Calculated properties

With vdW-DF, we obtain for a (101) slab of calcium iron phosphide CaFe2P2 (I4/mmm) (7.1 Å thick layer) (remark: doubtful) a vacuum work function of 4.57 eV. Calculations on ordered GaAs0.8Sb0.2 (Cm) with PBEsol (remark: doubtful: the gap is so narrow that the bands may be crossed or inverted) yield a calculated electronic band gap of 0.13 eV. Calculations on a (010) slab of Sr-Ga-In compound SrGa2In2 (Imm2) (7.3 Å thick layer) with PBE yield an average nearest-neighbor distance of 2.905 Å, a film thickness (nucleus to nucleus) of 5.499 Å and a min. internuclear distance of 2.690 Å. Calculations on ordered PtGe0.5Si0.5 (Pmn21) with rSCAN yield a density of states within about 0.4 eV of the Fermi energy of 0.231 states/eV per atom. Calculations on a (111) slab of Lu-In compound LuIn3 (Pm-3m) (7.7 Å thick layer) with PBE (remark: doubtful: it includes the strain energy of another functional's geometry) yield a γ_surf of 0.61 J m⁻². Calculations on Nb substituting for Ti in Hf3ZrTi2N6 (P-1) (1 in 4) with r²SCAN yield a unit-cell parameter a of 3.167 Å, a unit cell dimension b of 5.464 Å, a cell length c of 8.339 Å, an average bond length at the dopant site (6 nearest neighbors) of 2.260 Å and a relative change in mean atomic volume of 0.849 %. Calculations on an O(i)^{0} center in ordered Mg0.4Zn0.6O (Imm2) (cell size N_atoms = 30) with HSE06@PBE yield a calculated largest eigenvalue gap in the neighborhood of the Fermi level of 3.414 eV and a calculated HOMO-LUMO energy gap ΔEHL of 3.414 eV. When Mg0.4Zn0.6O (alloy, wurtzite, P63mc) is measured, the optical gap is 4.35 eV (film, 298 K, approximate, excitonic absorption edge, barrier layers, optical transmittance). Calculations on ordered Ga0.2Al0.8P (I-4m2) with PBE yield a unit-cell parameter a of 3.896 Å, a cell length c of 27.49 Å, a ρ of 2.646 g/cm³, an average nearest-neighbor distance of 2.383 Å and a min. internuclear distance of 2.380 Å.